DFT results

We ran DFT-r2SCAN on IrSnYb (space group P-62m) and found that its λ_dip (reflectance) is 440 nm and its dip reflectance is 43 %. We ran DFT-r2SCAN on Au3BaIn3 (space group Pmmn) and found that its λ_dip (reflectance) is 550 nm and its dip reflectance is 57 %. When Ag4SeTe2 (space group C2/m) is calculated with DFT-r2SCAN, the λ_dip (reflectance) is 420 nm and the dip reflectance is 34 %. When AlFeHfNi (space group F-43m) is calculated with DFT-r2SCAN, the λ_dip (reflectance) is 400 nm and the dip reflectance is 39 %. We ran DFT-r2SCAN on AgAl5PtSr (space group Imm2) and found that its λ_dip (reflectance) is 720 nm and its dip reflectance is 54 %. We ran DFT-r2SCAN on B3Ru2 (space group P63/mmc) and found that its λ_dip (reflectance) is 550 nm and its dip reflectance is 39 %. When Zr4InC2Bi (space group P-6m2) is calculated with DFT-r2SCAN, the λ_dip (reflectance) is 440 nm and the dip reflectance is 40 %. When In2Mg4PtRh (space group P-6m2) is calculated with DFT-r2SCAN, the λ_dip (reflectance) is 390 nm and the dip reflectance is 41 %. We ran r²SCAN+rVV10 on Au2Se (space group P4/nmm) and found that its λ_dip (reflectance) is 560 nm and its dip reflectance is 34 %. When Ag3BaIn3 (space group Pmmn) is calculated with DFT-r2SCAN, the λ_dip (reflectance) is 520 nm and the dip reflectance is 59 %. We ran DFT-r2SCAN on CdCu2MnS4 (space group I-42m) and found that its λ_dip (reflectance) is 690 nm and its dip reflectance is 4 %. When La2Pd3AlGe4 (space group P-4m2) is calculated with DFT-r2SCAN, the λ_dip (reflectance) is 630 nm and the dip reflectance is 46 %. We ran DFT-r2SCAN on AgBaGa2Zn (space group I-4m2) and found that its λ_dip (reflectance) is 400 nm and its dip reflectance is 45 %. When Rh4TaTi3 (space group Pmma) is calculated with DFT-r2SCAN, the λ_dip (reflectance) is 480 nm and the dip reflectance is 48 %. When Ir7Mg4Sb6 (space group Im-3m) is calculated with DFT-r2SCAN, the λ_dip (reflectance) is 480 nm and the dip reflectance is 44 %. When MoRh5Ti6 (space group Cmmm) is calculated with DFT-r2SCAN, the λ_dip (reflectance) is 390 nm and the dip reflectance is 50 %.